DFT results

PBE+D3(BJ) gives a 2D sheet of GaInS2 (space group R3m, no. 160) (2-layer) (remark: doubtful) an electron affinity of 4.28 eV.
vdW-DF-C09 gives a sheet of In2SeS (space group P3m1) (2 layers) an electron affinity of 4.53 eV.
PBE+D3(BJ) predicts that the (010) surface plane of Ga2AlInP4 (space group Cm, no. 8) (slab thickness = 9.9 Å) has an electron affinity of 3.93 eV.
r²SCAN gives the (110) surface plane of chalcopyrite silver gallium diselenide (space group I-42d, no. 122) (slab thickness = 6.3 Å) an electron affinity of 4.35 eV.
PBE gives the (11-20) surface of MgCdZnO3 (space group P3m1) (5.0 Å film) an electron affinity of 4.07 eV.
HSE06@PBE gives a 2D sheet of Ga2TeSe (space group P3m1, no. 156) (2-layer) (remark: doubtful) an electron affinity of 3.59 eV.
WC gives a 2D sheet of Al6Te3Se2S (remark: doubtful) an electron affinity of 3.77 eV.
RPBE predicts that the (11-20) surface plane of GaInTe2 (space group R-3m, no. 166) (slab thickness = 4.2 Å) has an electron affinity of 4.34 eV.
r²SCAN predicts that the (11-20) surface plane of MgPbSe2 (space group R-3m, no. 166) (slab thickness = 8.1 Å) has an electron affinity of 3.19 eV.
PBEsol gives the (110) surface plane of caesium hexafluorosilicate (Cs2SiF6) (space group Fm-3m, no. 225) (slab thickness = 6.3 Å) an electron affinity of 1.22 eV.
PBEsol predicts that the (11-20) surface of CdHgTe2 (space group R3m) (6.9 Å film) has an electron affinity of 4.03 eV.
revPBE predicts that the (10-10) surface plane of GeHfO4 (space group P63mc, no. 186) (slab thickness = 5.2 Å) has an electron affinity of 4.20 eV.
r2SCAN+D3(BJ) predicts that the (010) surface plane of Ga2AlIn3P3As3 (space group Cm, no. 8) (slab thickness = 12.2 Å) has an electron affinity of 3.97 eV.
PBE+D3(BJ) predicts that a 2D sheet of P-gold monobromide (4-layer) has an electron affinity of 3.72 eV.
WC predicts that I substituting for Se (site 1 of 3) in a sheet of Sb2Se3 (5.56% I) (remark: doubtful) has an electron affinity of 4.33 eV.
PBE+D3(BJ) predicts that the (110) surface plane of chalcopyrite magnesium silicon nitride (space group I-42d, no. 122) (slab thickness = 8.1 Å) has an electron affinity of 2.88 eV.